First-principles data

| formula | space group | case | method | remark | surface energy [J/m2] |
|---|---|---|---|---|---|
| Ga3AlP2Sb2 | R3m | (11-20) surface, 8.2 Å film | r2SCAN meta-GGA | - | 0.55 |
| Fe2RhAu | I4/mmm | (100) surface, 5.7 Å film | AM05 | doubtful: it includes the strain energy of another functional's geometry | 2.39 |
| cadmium arsenide CdAs2 | P41212 | (001)-oriented surface, film 10.3 angstroms in thickness | HSE06 hybrid DFT | - | 0.31 |
| scandium iridium antimonide Sc6IrSb2 | P-62m | (10-10)-oriented surface, film 6.6 angstroms in thickness | rMS-RPBEl | doubtful: it includes the strain energy of another functional's geometry | 1.02 |
| intermetallic LaYGa2 (110) surface | P4/mmm | film 20.5 angstroms in thickness | GGA-PBEsol | - | 1.06 |
| thallium hafnium selenide Tl2HfSe3 | P21/m | (010)-oriented surface, film 5.9 angstroms in thickness | BLYP | doubtful: it includes the strain energy of another functional's geometry | 0.10 |
| ordered InP0.4As0.2Sb0.4 (100) surface | Imm2 | film 6.5 angstroms in thickness | r2SCAN meta-GGA | - | 0.57 |
| LaMnFeSi2 | I-4m2 | (100) surface, 4.0 Å film | HSEsol | doubtful: it includes the strain energy of another functional's geometry | 1.66 |
| intermetallic YGa6 (101) surface | P4/nbm | film 11.6 angstroms in thickness | HSE06 hybrid DFT | doubtful: it includes the strain energy of another functional's geometry | 0.99 |
| yttrium germanide Y2Ge5 | Pmmn | (100)-oriented surface, film 9.7 angstroms in thickness | PET-OMat-S (machine-learned potential) | - | 0.96 |
| intermetallic SrY4In5 (110) surface | P4/mmm | film 5.3 angstroms in thickness | WC | doubtful: it includes the strain energy of another functional's geometry | 0.99 |
| intermetallic NbCo2 (10-10) surface | P63/mmc | film 12.2 angstroms in thickness | r2SCAN meta-GGA | doubtful | 2.60 |